Computed values

Ba3SiO2 (P-42m) was studied in DFT-r2SCAN, where its formation energy equals -2.0 eV per atom.

NaMgF3 (Pm-3m) was studied in DFT-HSE06, where its calculated band gap equals 8.3 eV.

Cu3AsS4 (Pmn21) was studied in DFT-PBE, where its magnetic moment equals 0.0 μB per atom.

GdMn4Al8 (I4/mmm) was studied in DFT-r2SCAN, where its volume equals 16 Å³ per atom.

Within r²SCAN+U, Ba2NiPoO6 (Fm-3m) is found to have a lead of parallel spins over the best other order of -78.4 meV per magnetic atom.

LuRhF8 (Cccm) was studied in DFT-r2SCAN, where its magnetic moment equals 0.0 μB per atom.

Within r²SCAN+rVV10, Be2I3Br (C2) is found to have a volume of 30 Å³ per atom.

LiTl4Cl5 (P4/m) was studied in DFT-r2SCAN, where its formation energy equals -1.3 eV per atom.